compound, symmetry, case, theory, remark, result
"Mo(110), with half a layer of O in threefold hollows (2×1)", -, "C atom (in C2H5; bonded to 3 H and C) of reacted AlEt3 (split into C4H10Al (on O) and C2H5 (on Mo)), coverage 0.89 per nm²", RPBE ΔSCF on r²SCAN+rVV10 geometries, "its lab check passed, but had no case like this; other products may be lower", "C 1s binding energy (referenced to the Fermi level, calibrated to one measured line) 284.22 eV"
clean germanium (100) surface with buckled Ge-Ge dimers and p(2×2) periodicity, -, "etch step CF4(g) → CF3 (on 1 Ge) + F (on 1 Ge) (CF4 breaking its C-F bond), 1.28 nm² surface cell", transition-state theory on HSE06-D3(BJ)//r²SCAN+rVV10, not checked against measurements, log10 of the reaction rate per free site (s⁻¹) from the gas at 1 Torr and 25 °C -28.6; log10 of the reaction rate per free site (s⁻¹) from the gas at 1 Torr and 250 °C -14.7; log10 of the reaction rate per free site (s⁻¹) from the gas at 1 Torr and 600 °C -7.0; log10 of the first-order rate constant in s⁻¹ for reaction of the adsorbed reactant at 25 °C -21.0; log10 of the first-order rate constant in s⁻¹ for reaction of the adsorbed reactant at 250 °C -6.3
gaseous Ir(acac)2, -, name: bis(acetylacetonato)iridium, ωB97M-V without VV10//ωB97X-D3(BJ), not checked against measurements, isotropic static electronic polarizability 27.9 Å3
the reaction Ni(Cp)* → Ni* + (Cp)* on Ni-terminated δ-Ni2Si(100) (axes b < a < c), -, -, harmonic transition-state theory on RPBE//rev-vdW-DF2, the saddle has no imaginary mode on a rigid slab, "log10 of the rate constant of the forward reaction in s⁻¹ at 200 °C 7.2; log10 of the rate constant of the forward reaction in s⁻¹ at 300 °C 8.2; log10 of the rate constant of the forward reaction in s⁻¹ at 400 °C 9.0; log10(k_rev/s⁻¹) at 300 °C, per site at unit coverages 10.4"
Cu self-diffusion along the coincidence interface of Cu(111) with two sheets of graphene, -, "lattice-matched at 12:13 surface cells with a 16.1° twist, mismatch strain of -1.5% and -1.5% taken up by graphene", rev-vdW-DF2, the same calculation in r2SCAN missed its lab check; an idealized interface, "activation enthalpy of diffusion in the [1̄01] direction, including any defect formation enthalpy 0.93 eV; activation enthalpy of diffusion in the [12̄1] direction, including any defect formation enthalpy 0.93 eV; change in diffusion activation energy from bulk to boundary (direction of lowest activation energy) -0.91 eV"
fluorine interstitial at the coincident-site interface joining RuAl(110) to the Ti-terminated TiN(111) face, -, "site of lowest segregation energy, one solute atom per 1.64 nm², near-coincidence match of 13:21 surface cells, in-plane rotation 11.3°, misfit accommodated by straining TiN 1.7% and -1.2%", r2SCAN, "an idealized interface, with no sites tried inside the TiN", nearest Al neighbour distance from the F solute 1.98 Å; nearest Ti neighbour distance from the F solute 2.02 Å; nearest Ru neighbour distance from the F solute 2.27 Å; nearest N neighbour distance from the F solute 2.65 Å; net atomic charge of the F solute (Bader) -0.91 e; μ_Hirshfeld(F solute) 0.00 Bohr magnetons
gaseous Fe(CO)4(PH3), -, name: tetracarbonyl(phosphine)iron, PBE0-D3(BJ)//ωB97X-D3(BJ), not checked against measurements, VDE (anion optimizes to a loose complex of fragments) 2.95 eV
CH₃C(a) → CH₃(a) + C(a) on the rhodium (211) surface, -, -, harmonic transition-state theory on rev-vdW-DF2, this method missed its lab check on barriers, "log10 of the rate constant of the forward reaction in s⁻¹ at 200 °C 0.3; log10 of the rate constant of the forward reaction in s⁻¹ at 300 °C 2.6; log10 of the rate constant of the forward reaction in s⁻¹ at 400 °C 4.2; log10(k_rev/s⁻¹) at 300 °C, per site at unit coverages 2.0"
tetragonal P42/nmc ZrO₂ co-doped with La on 3.12% of cation sites and Cl on 1.56% of anion sites, -, "fully relaxed Zr₃₁LaO₆₃Cl supercell, one special quasi-random structure", r2SCAN, "not checked against measurements; the tetragonal cell is distorted, and is tetragonal only on average", mean optical dielectric constant 4.97
gas-phase dissociative electron attachment e⁻ + AlH(iPr) → AlH⁻ + iPr, -, -, CCSD(T)//ωB97X-D3(BJ), not checked against measurements, thermodynamic threshold (T = 0 K) 1.29 eV
Hf3Cu4Si2, P-62m, r2SCAN structure, LAK, -, mean Fermi velocity v_F 3.60 ×10⁵ m/s
"(010)-oriented 180° domain boundary in polar orthorhombic ZrO₂, space group Pca2_1", -, "tetragonal mode not reversed, polar layers shifted ½ cell, strain ⊥ P: 0% along a, -3% along b", r²SCAN+rVV10, -, "avg. Zr bond length, mid-domain 2.149 Å; average zirconium bond length at the domain wall 2.185 Å; mean bond length of Zr at the moving wall's transition state 2.232 Å"
C54 TiSi₂ (131) twin boundary with interstitial carbon, -, "coverage of 1.37 solute atoms per nm², with c the longest axis and a the shortest", r2SCAN, -, minimum C-Si internuclear distance 1.85 Å; minimum C-Ti internuclear distance 2.04 Å; Bader partial charge on the C solute -2.72 e; change in grain boundary normal expansion with respect to the clean boundary 0.14 Å
N2 adsorbed on Si-terminated ZrSi2(021) (axes c < a < b), -, -, r²SCAN+rVV10//rev-vdW-DF2, the same calculation in rev-vdW-DF2 missed its lab check on binding energies, harmonic Gibbs free energy of adsorption at 10 Pa and 200 °C 0.74 eV; harmonic Gibbs free energy of adsorption at 10 Pa and 300 °C 0.95 eV; harmonic Gibbs free energy of adsorption at 10 Pa and 400 °C 1.17 eV
Hf, P63/mmc, "slip by 1/3[-12-10] on (10-10), under 2% tensile biaxial strain in the plane", LDA on r²SCAN geometries, not checked against measurements, γ_us (normal relaxation only) 426 mJ/m²
"InGaZnO₄ (amorphous, low density, 5.24 g/cm³)", -, "O atom (bonded to 1 In and 2 Ga at 1.88 to 2.10 Å), defect-free, melt-quenched sample 5", LAK on r²SCAN geometries, such values missed their lab check; a learned potential made the glass, ¹⁷O NMR quadrupolar coupling parameter C_Q 2.77 MHz